| crystal | space group | case | theory | remark | result |
|---|---|---|---|---|---|
| NbNaS2 | P63/mmc, #194 | (10-10) biaxial strain, ε = -3.6% | AM05 | - | calculated smallest valence-to-conduction band gap at the same k-point 1.391 eV |
| SnFeAg2S4 | I-42m, #121 | - | DFT-PBE | - | largest atomic spin magnetic moment 3.125 μ_B |
| ordered In0.75Al0.25N | Pm, #6 | +1.5% (100) biaxial strain, out-of-plane dimension fixed | optB88-vdW | - | mh* (harmonic average over directions) 0.160 m_0 |
| PbLiBr3 | Pm-3m, #221 | - | DFT-PBEsol | - | K0 22 GPa |
| NiInSn | F-43m | - | PET-OMat-S (machine-learned potential) | - | aggregate compressional wave velocity VP 3.935 km/s; transverse wave speed cT in a polycrystalline solid 2.076 km/s; Debye temperature ΘD from the average sound velocity 253.9 K |
| Sc2CoLi | Fm-3m, #225 | - | DFT (LDA) | doubtful: differences from other cells or methods may come from unequal k-meshes, smearings or other settings; without LO-TO splitting | highest phonon wavenumber at q = 0 (without LO–TO splitting) 450 cm-1 |
| Cd8S4Se3Te | Pm, #6 | - | Stillinger-Weber (force field) | - | Hill-averaged shear modulus GH 33.41 GPa; VRH-averaged elastic modulus E 83.51 GPa |
| Mo3Al | Immm | +4.5% shear strain between [010] and [001] | EAM (force field) | - | strain-induced change in total energy 7.693 meV/atom; shearing stress (τ) 3.345 GPa |
| AuCu2AsSe4 | P-42m | - | PET-MAD-S 1.6 (machine-learned potential) | without LO-TO splitting | highest phonon wavenumber at q = 0 (without LO–TO splitting) 207 cm-1 |
| ScSi3 | Pm-3m, #221 | - | DFT (LDA) | - | average volume per atom 14.8 A^3/atom |
| cadmium iodide (CdI2) | - | 2D slab, isotropic in-plane strain of +2% | DFT-PBE | - | CBM depth below vacuum 3.98 eV |
| silver orthovanadate (Ag3VO4) | C2/c, #15 | (001) biaxial strain, ε = +1.5% | DFT-PBE | - | me* 1.78 m_0 |